| formula | space group | case | functional | remark | formation enthalpy [eV] |
|---|---|---|---|---|---|
| SrSc2O4 | Fd-3m, no. 227 | neutral vacancy on the Sr sublattice (V_Sr), pure-element reservoirs, 56-atom supercell | DFT (LDA) | doubtful: it includes the strain energy of another functional's geometry | 9.60 |
| Ga6NP3As2 | P1, no. 1 | neutral vacancy on the As sublattice (V_As) (site 1 of 2), pure-element reservoirs, 24-atom supercell | hybrid DFT (HSE06) | doubtful: it includes the strain energy of another functional's geometry | 2.40 |